Calculated properties

Within a mean-field microkinetic model on r2SCAN+rVV10//rev-vdW-DF2 (worse than guessing on published processes), Rh-on-Rh(211) thermal ALD, MeCpRh(CHD) pulse then O$_3$ pulse (doses: 10 Pa for 2 s then 100 Pa for 10 s, with 5 s purges, chd: 1,3-cyclohexadiene) (remark: this model missed its lab check; every site acts as a step edge in the model; the precursor already loosens a ligand as it lands; the model has no sink for the precursor's carbon, so any that stays limits growth; crowding rests on a rough rule; saturation is unsure, as dense layers rebuild the surface; the slab's lower magnetic state isn't used; no growth of Rh, with solid RhO2 favoured; that may be false, as this functional puts deposition too far uphill) is found to have a net Rh growth per cycle (100 °C) of 0.00 atoms/nm².